Calculated properties

crystal & system & functional & remark & initial-state In 1s core-level binding energy shift relative to the In average in the defect-free film [eV] & defect-induced initial-state shift in the In 1s binding energy of the same atom [eV] \\
\hline
amorphous 2:3:1 indium-gallium-zinc oxide & In atom (bonded to 6 O; to 5 O without the defect; 3.56 Å from the defect) at an O vacancy with one H 2.1 Å away (charge -1; as H on metal; the missing O was bonded to 1 In and 2 Ga; the metals nearest to the vacant site are Ga at 1.6 Å, Ga at 1.6 Å, In at 2.3 Å, Ga at 3.5 Å and Ga at 3.8 Å) & r²SCAN & not checked against measurements; a learned potential made the glass; metals trap two of the electrons, and in HSE06 such forms are almost never as stable as charge +1; without the cell's charged background, about 0.2 eV higher per unit of positive charge; with the core hole its sign may differ & -0.16 & -0.15 \\
amorphous In-Zn oxide (In:Zn = 5:1) & In atom (neighbours O at 2.03, 2.18, 2.22, 2.24, 2.24 and 2.32 Å; nearest metal In at 3.19 Å; 2.56 Å from the defect) at interstitial H (charge +1; as a hydroxyl; nearest metals Zn at 2.5 Å, In at 2.6 Å, In at 2.7 Å, In at 2.9 Å and In at 3.1 Å) & r²SCAN & not checked against measurements; a learned potential made the glass; without the cell's charged background, about 0.2 eV higher per unit of positive charge; with the core hole its sign may differ & -0.13 & -0.31 \\
amorphous In-Ga-O with In:Ga = 3:1 & In atom (bonded to 5 O and 1 H; to 6 O without the defect; 2.17 Å from the defect) at an O vacancy holding one H (charge +1; as H on metal; the missing O was bonded to 3 In and 1 Ga; nearest metals Ga at 1.8 Å, In at 2.2 Å, In at 2.3 Å, In at 2.8 Å and Ga at 3.4 Å) & r²SCAN & not checked against measurements; a learned potential made the glass; without the cell's charged background, about 0.2 eV higher per unit of positive charge; with the core hole its sign may differ & 0.39 & 0.35 \\
amorphous 3:1:1 indium-gallium-zinc oxide & In atom (bonded to 5 O; to 6 O without the defect; 2.87 Å from the defect) at interstitial H (charge -1; as a hydroxyl; nearest metals Zn at 2.4 Å, Zn at 2.7 Å, In at 2.7 Å, In at 2.9 Å and In at 2.9 Å) & r²SCAN & not checked against measurements; a learned potential made the glass; metals trap two of the electrons, and in HSE06 such forms are almost never as stable as charge +1; includes a lasting rearrangement of the glass; without the cell's charged background, about 0.2 eV higher per unit of positive charge; with the core hole its sign may differ & 0.47 & 0.30 \\